Calculated properties

crystal  space group  case  method  remark  result
GeSSe  Pmm2  -  DFT (LDA)  doubtful: it relaxed to a cell whose proportions differ from the given one's by over 8%  mean density of states in a window of roughly ±0.2 eV centred on E_F 0.141 states/eV per atom
intermetallic Ru3Co2Ni2(010) slab  Cm  t_film = 5.1 Å  DFT-HSE06  doubtful: the run may have ended in a false, metastable or unconverged electronic or spin state  mean density of states in a window of roughly ±0.2 eV centred on E_F 0.375 states/eV per atom; DOS spin polarization near E_F 0.58 %; maximum spin magnetic moment on a single atom 2.354 μB
intermetallic CaPtCuGa2(100) slab  P4/nmm  t_film = 6.4 Å  r2SCAN+SOC  doubtful  mean density of states in a window of roughly ±0.2 eV centred on E_F 0.368 states/eV per atom
Pt7SnSb2 (platinum tin antimonide)  I4/mmm  (100) facet, t_film = 4.0 Å  DFT-PBEsol  -  mean density of states in a window of roughly ±0.2 eV centred on E_F 0.569 states/eV per atom
intermetallic Ba2Au2Sn  Immm  -  DFT (LDA)  -  mean density of states in a window of roughly ±0.2 eV centred on E_F 0.321 states/eV per atom
intermetallic RuIr8  -  slab cut parallel to the (110) plane, approx. thickness: 12 Å, orientation: {100} (parent cubic basis), substitution: Co for outermost Ir  DFT-PBEsol  -  mean density of states in a window of roughly ±0.2 eV centred on E_F 1.380 states/eV per atom; DOS spin polarization near E_F -21.02 %; maximum spin magnetic moment on a single atom 1.604 μB
intermetallic TaCu2Zn3  P4/mmm  -  HSEsol+SOC  -  mean density of states in a window of roughly ±0.2 eV centred on E_F 0.279 states/eV per atom
ScAg8Zn2  C2/m  (110) surface, 11.9 Å film  DFT-PBEsol  -  mean density of states in a window of roughly ±0.2 eV centred on E_F 0.429 states/eV per atom
rhodium(001) slab  Fm-3m  t_film = 17.0 Å  WC  -  mean density of states in a window of roughly ±0.2 eV centred on E_F 1.414 states/eV per atom
intermetallic Mg3IrAu2(110) slab  P4/mmm  t_film = 4.4 Å  HSE03  -  mean density of states in a window of roughly ±0.2 eV centred on E_F 0.485 states/eV per atom
Sr2Au  Pnnm  (001) surface, 4.5 Å film  DFT-HSE06  -  mean density of states in a window of roughly ±0.2 eV centred on E_F 0.729 states/eV per atom
intermetallic LaRhNiGa2(100) slab  P4/nmm  t_film = 6.4 Å  DFT-r2SCAN  doubtful  mean density of states in a window of roughly ±0.2 eV centred on E_F 0.676 states/eV per atom
UMoC2 (uranium molybdenum carbide)  Pnma  (010) facet, t_film = 7.9 Å  DFT-HSE06  -  mean density of states in a window of roughly ±0.2 eV centred on E_F 0.560 states/eV per atom
YB2C(010) slab  Pbam  t_film = 3.4 Å  MS-PBEl  -  mean density of states in a window of roughly ±0.2 eV centred on E_F 0.449 states/eV per atom
K2AgVCl6  P-3m1  -  DFT-PBEsol  -  mean density of states in a window of roughly ±0.2 eV centred on E_F 0.718 states/eV per atom; DOS spin polarization near E_F 100 %; modulus of rigidity (Hill average) 3.87 GPa; E_VRH 10.59 GPa; C11 27.78 GPa; C12 10.14 GPa
intermetallic Y3Co(001) slab  Pnma  t_film = 6.2 Å  DFT-HSE06  -  mean density of states in a window of roughly ±0.2 eV centred on E_F 0.844 states/eV per atom
LaN2 (lanthanum nitride)  Fm-3m  (110) facet, t_film = 8.1 Å  MS-PBEl  -  mean density of states in a window of roughly ±0.2 eV centred on E_F 0.675 states/eV per atom
MnAuAg  I4mm  -  HSEsol  -  mean density of states in a window of roughly ±0.2 eV centred on E_F 0.322 states/eV per atom; DOS spin polarization near E_F -23.59 %; maximum spin magnetic moment on a single atom 4.407 μB
AgAl5  P-3m1  -  r2SCAN+SOC  -  mean density of states in a window of roughly ±0.2 eV centred on E_F 0.361 states/eV per atom
WV2O6  P42/mnm  (001) surface, 8.6 Å film  DFT-PBEsol  -  mean density of states in a window of roughly ±0.2 eV centred on E_F 0.562 states/eV per atom; DOS spin polarization near E_F 76.64 %; maximum spin magnetic moment on a single atom 1.348 μB
intermetallic IrPt3Ni3(0001) slab  R-3  t_film = 8.6 Å  DFT-HSE06  -  mean density of states in a window of roughly ±0.2 eV centred on E_F 0.308 states/eV per atom; DOS spin polarization near E_F -29.21 %; maximum spin magnetic moment on a single atom 1.339 μB
V3Mn  Fm-3m  (110) surface, 8.2 Å film  MVS  -  mean density of states in a window of roughly ±0.2 eV centred on E_F 1.077 states/eV per atom
ruthenium trioxide  P6322  -  DFT-HSE06  -  mean density of states in a window of roughly ±0.2 eV centred on E_F 0.266 states/eV per atom
intermetallic Nb2W3Mo4(10-10) slab  P-3m1  t_film = 7.7 Å  r2SCAN+SOC  -  mean density of states in a window of roughly ±0.2 eV centred on E_F 0.772 states/eV per atom